formula  space group  system  functional  remark  result
a-HfO2 (6.7 F/nm²)  -  band of the antisymmetric Hf-F stretch of F bonded to two Hf (mixed with the skeletal bend at Hf bonded to five F and O; one mode per cell), 1.2 nm² surface cell  r2SCAN+rVV10  such values missed their lab check in r2SCAN+rVV10; one small patch, and a learned potential made the glass  harmonic wavenumber 390 cm-1
β-silicon nitride  -  Mg-Si pair (Mg_Si–Si_N), charge -2, C1 but nearly Cs symmetry, local vibrational mode: the 2nd highest of 4 found about its light atoms, mostly of atoms other than the defect's Mg  HSE06 at r2SCAN's lattice  further local modes may be missing  harmonic wavenumber 1203 cm-1
a-SiO2 with 4.1 surface OH sites per nm²  -  band of the O-H stretch of weakly hydrogen-bonded OH bonded to Si (one mode per cell) at the reacting site after the step O-H* + SiMe3Cl → O-SiMe3* + HCl, 1.5 nm² surface cell  rev-vdW-DF2  such values missed their lab check in r2SCAN+rVV10; one small patch, and a learned potential made the glass; the product may have lower forms  harmonic wavenumber 3648 cm-1
rutile titanium dioxide  -  vacancy-H pair (v_O–H_i), charge +1, C2v symmetry, local vibrational mode: the 2nd highest of 2  r2SCAN  the perfect host has unstable modes in r2SCAN; the H fills the vacancy  harmonic wavenumber 1009 cm-1; harmonic wavenumber (78-site cell, one k-point) 987 cm-1
4H-SiC  P63mc  interstitial C next to interstitial C, 4H polytype, charge +2, Cs symmetry, local vibrational mode: the 4th highest of 4, in a phonon gap  r2SCAN  its lab check passed, but had no case like this  harmonic wavenumber 696 cm-1; harmonic wavenumber (¹³C in place of ¹²C at both of the defect's C) 692 cm-1; harmonic wavenumber (¹³C in place of ¹²C at a C 1.36 Å from the defect's C) 684 cm-1
otherwise H-covered Ge(001)-2×1, with its top layer of Si  -  band of the twist of SiH2 bonded to two Ge (one mode per cell) at the reacting site before the step Cl* + H* → HCl(g) (with both atoms from the first of two neighbouring top atoms that aren't dimerised (SiH-Cl and SiH-H); each site atom also has an outer H), 2.6 nm² surface cell  rev-vdW-DF2  -  harmonic wavenumber 566 cm-1
gaseous ReOF  -  name: fluorooxorhenium  ωB97X-D3(BJ)  -  harmonic wavenumber (mode 1 of 3 in ascending order) 163 cm-1; harmonic wavenumber (mode 2 of 3 in ascending order) 694 cm-1; harmonic wavenumber (mode 3 of 3 in ascending order) 1108 cm-1
clean (2 × 1) Si(001) surface  -  band of the antisymmetric Si-Cl stretch of Cl bonded to Si (2 modes per cell) at the reacting site after the step SiHCl3(g) → SiCl3* + H* (at the two atoms of one dimer (bare Si and bare Si)), 2.4 nm² surface cell  PBEsol  the product may have lower forms  harmonic wavenumber (intensity-weighted mean) 554 cm-1
zinc-blende SiGe  F-43m  vacancy-H pair (v_Si–H_i), an ordered alloy, charge -1, C3v symmetry, local vibrational mode: the highest of 2, mainly a stretch of Ge-H  r2SCAN  the ground state's spin is unsure; another spin is lower in r2SCAN  harmonic wavenumber 2041 cm-1; harmonic wavenumber (64-site cell, one k-point) 1988 cm-1; harmonic wavenumber (D in place of the defect's H) 1453 cm-1
monoclinic zirconia  -  F-H pair (F_O–H_i), charge 0, at a 3-fold site of O, C1 symmetry, local vibrational mode: the 3rd highest of 3  RPBE at r2SCAN's lattice  -  harmonic wavenumber (72-site cell, one k-point) 931 cm-1
InGaZnO4  P2/m  Sn on In's site next to interstitial O, Ga and Zn ordered in rows, charge +1, C1 symmetry, local vibrational mode: the only one, mainly a stretch of O-O  HSE06 at r2SCAN's lattice  its lab check passed, but had no case like this; the structure may be metastable in r2SCAN  harmonic wavenumber 1089 cm-1
AlN(10-10) slab with a single H adsorbed on every top-layer N and a single NH2 on every top-layer Al  -  band of the Al-N stretch of NH2 bonded to Al (mixed with the motion of the slab's own bonds; one mode per cell) at the reacting site after the step N-H* + SiMe3(NMe2) → N-SiMe3* + HNMe2, 0.9 nm² surface cell  r2SCAN+rVV10  the product may have lower forms  harmonic wavenumber 732 cm-1; harmonic wavenumber with D in place of H 704 cm-1
bare Ru(0001)  -  band of the O-H stretch of OH bonded to three Ru (one mode per cell) at the reacting site after the step H2O → OH* + H* (H2O dissociates at a bond to H), 1.0 nm² cell  r2SCAN+rVV10  such values missed their lab check in r2SCAN+rVV10; the product may have lower forms  harmonic wavenumber 3760 cm-1; anharmonic wavenumber (Morse estimate) 3559 cm-1; harmonic wavenumber with D in place of H 2739 cm-1
hydroxylated α-Al2O3(0001) (15.3 bridging OH/nm²)  -  band of the umbrella of CH3 bonded to Si (3 modes per cell) at the reacting site after the step O-H* + SiMe3Cl → O-SiMe3* + HCl, 1.4 nm² surface cell  HSE06-D3(BJ)  such values missed their lab check in r2SCAN+rVV10; the product may have lower forms  harmonic wavenumber (intensity-weighted mean) 1254 cm-1
wurtzite zinc oxide  -  Al-N pair (Al_Zn–N_O), charge 0, Cs symmetry, local vibrational mode: the 8th highest of 9, in a phonon gap  r2SCAN  its lab check passed, but had no case like this  harmonic wavenumber 317 cm-1
gaseous P(O)H  -  name: hydridooxophosphorus  ωB97X-D3(BJ)  -  harmonic wavenumber (mode 1 of 3 in ascending order) 1022 cm-1; harmonic wavenumber (mode 2 of 3 in ascending order) 1272 cm-1; harmonic wavenumber (mode 3 of 3 in ascending order) 2181 cm-1
gaseous Sc(OH)⁺  -  doublet, cation of: hydroxoscandium  ωB97X-D3(BJ)  -  harmonic wavenumber (mode 1 of 4 in ascending order) 422 cm-1; harmonic wavenumber (mode 2 of 4 in ascending order) 434 cm-1; harmonic wavenumber (mode 3 of 4 in ascending order) 812 cm-1; harmonic wavenumber (mode 4 of 4 in ascending order) 3938 cm-1
gaseous ZnI2⁺  -  doublet, cation of: zinc diiodide  ωB97X-D3(BJ)  -  harmonic wavenumber (mode 1 of 4 in ascending order) 46 cm-1; harmonic wavenumber (mode 2 of 4 in ascending order) 50 cm-1; harmonic wavenumber (mode 3 of 4 in ascending order) 134 cm-1; harmonic wavenumber (mode 4 of 4 in ascending order) 342 cm-1
gaseous AsFBr2⁺  -  doublet, cation of: dibromofluoroarsine  ωB97X-D3(BJ)  -  harmonic wavenumber (mode 1 of 6 in ascending order) 99 cm-1; harmonic wavenumber (mode 2 of 6 in ascending order) 187 cm-1; harmonic wavenumber (mode 3 of 6 in ascending order) 190 cm-1; harmonic wavenumber (mode 4 of 6 in ascending order) 311 cm-1; harmonic wavenumber (mode 5 of 6 in ascending order) 376 cm-1; harmonic wavenumber (mode 6 of 6 in ascending order) 781 cm-1
zinc-blende indium phosphide  F-43m  C incorporated on the P sublattice (C_P), charge -1, Td symmetry, local vibrational mode: the only one, 3-fold degenerate  HSE06 at r2SCAN's lattice  -  harmonic wavenumber (64-site cell, one k-point) 528 cm-1
wurtzite GaN  P63mc  Sc on Ga's site next to interstitial H, charge -1, Cs symmetry, local vibrational mode: the highest of 4, mainly a stretch of Sc-H  RPBE at r2SCAN's lattice  -  harmonic wavenumber 1600 cm-1